Computed values

Pt (Fm-3m), interstitial B at the 1/2⟨110⟩ 60° dislocation, Burgers vector 1/2⟨110⟩, line along ⟨110⟩, glide plane (111), one defect per 8.3 Å of line by r2SCAN on PBEsol geometries (remark: this method missed its lab check in other metals) => defect–dislocation binding energy, positive for attraction 0.83 eV
Si (Fd-3m), Se on Si's site at the 90° Shockley partial, Burgers vector 1/6⟨112⟩, line along ⟨110⟩, glide plane (111), core structure: glide set, with the single-period reconstruction, one defect per 15.4 Å of line by HSE06 on r2SCAN geometries (remark: the same calculation in r2SCAN missed its lab check; the clean core has a lower form, which was corrected for) => defect–dislocation binding energy at midgap EF, q = 0 at the core and q = +1 in the bulk, positive for attraction 1.24 eV, defect–dislocation interaction energy at defect charge q = +1, with attraction counted as positive 1.10 eV, defect–dislocation interaction energy at defect charge q = 0, with attraction counted as positive 1.59 eV
GaN (P6₃mc, hexagonal), lithium on the gallium sublattice at a threading edge dislocation with b = 1/3⟨11-20⟩, Burgers vector 1/3⟨11-20⟩, line along [0001], glide plane (1-100), core structure: 8 ring, one defect per 10.4 Å of line by dielectric-dependent r2SCAN hybrid on r2SCAN geometries (remark: the same calculation in r2SCAN missed its lab check in Si; the clean core has a lower form, which was corrected for) => defect–dislocation interaction energy at defect charge q = -2, with attraction counted as positive 1.65 eV
Ge (Fd-3m, cubic), Co replacing Ge at a full screw dislocation, Burgers vector 1/2⟨110⟩, line along ⟨110⟩, core structure: glide set, reconstructed with a double period, one defect per 16.1 Å of line by HSE06 on r2SCAN geometries (remark: the same calculation in r2SCAN missed its lab check in Si; a lower bound; an electronic state is unsure) => defect–dislocation binding energy (>0 attractive), Fermi level 48% up the band gap, core charge -1, bulk charge -2 0.78 eV
AlN (P6₃mc, hexagonal), interstitial Na at the core of the pure screw threading dislocation with b = [0001], b = [0001], u = [0001], lowest-energy core of those found, linear defect density 1/(10.0 Å) by dielectric-dependent r2SCAN hybrid on r2SCAN geometries (remark: the same calculation in r2SCAN missed its lab check in Si; the core shifts or is rebuilt, so it depends on the defects' spacing) => defect–dislocation binding energy at midgap EF, q = -1 at the core and q = +1 in the bulk, positive for attraction 4.06 eV
AsGa (F-43m, cubic), V_As at the perfect screw dislocation core, Burgers vector 1/2⟨110⟩, line along ⟨110⟩, core structure: glide set, reconstructed with a double period, one defect per 16.0 Å of line by HSE06 on r2SCAN geometries (remark: the same calculation in r2SCAN missed its lab check in Si) => defect–dislocation binding energy at midgap EF, q = -1 at the core and q = +1 in the bulk, positive for attraction 2.08 eV, defect–dislocation interaction energy at defect charge q = +1, with attraction counted as positive 1.78 eV, defect–dislocation interaction energy at defect charge q = -1, with attraction counted as positive 2.31 eV, defect–dislocation interaction energy at defect charge q = -3, with attraction counted as positive 2.32 eV
CSi (F-43m, cubic), N_i at the Si-terminated core of the Lomer dislocation, Burgers vector 1/2⟨110⟩, line along ⟨110⟩, glide plane (001), core structure: 5/7 ring, one defect per 12.3 Å of line by r2SCAN meta-GGA (remark: this method missed its lab check in Si; may be much too strong, as the cell's other dislocations add to the shear; the crystal between the cell's cores is strongly sheared) => defect–dislocation binding energy at midgap EF, q = 0 at the core and q = +1 in the bulk, positive for attraction 4.11 eV, defect–dislocation interaction energy at defect charge q = +3, with attraction counted as positive 4.24 eV, defect–dislocation interaction energy at defect charge q = +2, with attraction counted as positive 3.91 eV, defect–dislocation interaction energy at defect charge q = +1, with attraction counted as positive 3.91 eV, defect–dislocation interaction energy at defect charge q = 0, with attraction counted as positive 3.98 eV
Al (Fm-3m), In on Al's site at the 1/2⟨110⟩ 60° dislocation, Burgers vector 1/2⟨110⟩, line along ⟨110⟩, glide plane (111), one defect per 8.5 Å of line by RPBE on PBEsol geometries (remark: the same calculation in r2SCAN missed its lab check) => defect–dislocation binding energy, positive for attraction 0.38 eV
GaP (F-43m, cubic), Si replacing Ga at a full screw dislocation, Burgers vector 1/2⟨110⟩, line along ⟨110⟩, core structure: glide set, reconstructed with a double period, one defect per 15.4 Å of line by HSE06 on r2SCAN geometries (remark: the same calculation in r2SCAN missed its lab check in Si) => defect–dislocation interaction energy at defect charge q = +1, with attraction counted as positive 0.20 eV
InP (F-43m, cubic), Li_i at the P-terminated core of the Lomer dislocation, Burgers vector 1/2⟨110⟩, line along ⟨110⟩, glide plane (001), core structure: 5/7 ring, one defect per 16.7 Å of line by dielectric-dependent r2SCAN hybrid on r2SCAN geometries (remark: the same calculation in r2SCAN missed its lab check in Si; may be much too strong, as the cell's other dislocations add to the shear; only the best place tried, as it's hardly bound or is repelled; includes the potential of a charged line, which depends on the cell; the crystal between the cell's cores is strongly sheared) => defect–dislocation interaction energy at defect charge q = +1, with attraction counted as positive -0.02 eV
ZnSe (F-43m), As on Se's site at the Se core of the 30° Shockley partial, Burgers vector 1/6⟨112⟩, line along ⟨110⟩, glide plane (111), lowest core structure found, one defect per 16.0 Å of line by HSE06 on r2SCAN geometries (remark: the same calculation in r2SCAN missed its lab check in Si; includes the potential of a charged line, which depends on the cell) => defect–dislocation binding energy at midgap EF, q = +1 at the core and q = -1 in the bulk, positive for attraction 1.18 eV, defect–dislocation interaction energy at defect charge q = +1, with attraction counted as positive 3.10 eV, defect–dislocation interaction energy at defect charge q = -1, with attraction counted as positive -0.24 eV
C (Fd-3m, cubic), B on an interstitial site at the Shockley partial with a 30° angle between Burgers vector and dislocation line, Burgers vector 1/6⟨112⟩, line along ⟨110⟩, glide plane (111), core structure: glide set, with its core atoms paired along the line, one defect per 10.1 Å of line by r2SCAN meta-GGA (remark: this method missed its lab check in Si; the core shifts or is rebuilt, so it depends on the defects' spacing) => defect–dislocation binding energy at midgap EF, q = 0 at the core and q = -1 in the bulk, positive for attraction 5.56 eV, defect–dislocation interaction energy at defect charge q = +1, with attraction counted as positive 6.35 eV, defect–dislocation interaction energy at defect charge q = 0, with attraction counted as positive 5.81 eV, defect–dislocation interaction energy at defect charge q = -1, with attraction counted as positive 5.35 eV
W (Im-3m, cubic), argon replacing tungsten at the pure edge (1/2)⟨111⟩ dislocation, b = 1/2⟨111⟩, line direction ⟨112⟩, slip plane (110), defect spacing of 7.7 Å along the line by RPBE on PBEsol geometries (remark: the same calculation in r2SCAN missed its lab check) => defect–dislocation binding energy, positive for attraction 2.92 eV
Ta (Im-3m, cubic), H interstitial at a ⟨100⟩ edge dislocation, b = ⟨100⟩, ξ ∥ ⟨011⟩, (011) glide plane, defect repeated periodically every 9.3 Å along the line by r2SCAN on PBEsol geometries (remark: this method missed its lab check) => defect–dislocation binding energy, positive for attraction 0.28 eV